First-principles data

fluorinated m-HfO2 (001) with bridging F at 7.6 per nm², recoil ejection of F from the surface, cell 1.06 nm², 0 K, highest F in the slab (2 F-Hf bonds to the surface) recoiling with 13.85 eV at 50° from the outward normal, azimuth random and open, single trajectory | r²SCAN molecular dynamics | restoring force F acting on the recoiling F atom at 6.95 fs: 2.51 eV/Å | restoring force F acting on the recoiling F atom at 14.51 fs: 1.57 eV/Å | restoring force F acting on the recoiling F atom at 22.83 fs: 1.14 eV/Å | restoring force F acting on the recoiling F atom at 32.76 fs: 1.08 eV/Å | restoring force F acting on the recoiling F atom at 43.23 fs: 0.82 eV/Å | restoring force F acting on the recoiling F atom at 54.14 fs: 0.34 eV/Å